1. amorphous Na2Si2O5 network, reaction Na-O + H2 → Na-H + H-O of one molecule with one Na-O bond, at one 2.34 Å bond picked for a low transition state and for a low product, with the attacked Na bonded to 4 O, and the leaving O to 1 Si and 3 Na at angles of 101°, 104° and 135° to the bond, in the product: r2SCAN+rVV10 (remark: a learned potential made the glass; other bonds change too; the attacked bond doesn't fully break) d(Na–O) between the attacked and leaving atoms 2.70 Å, distance between the attacked Na and the attacking H of the molecule 2.26 Å, attacking hydrogen–transferred hydrogen separation 4.14 Å, interatomic distance between the departing O and the migrating H 1.00 Å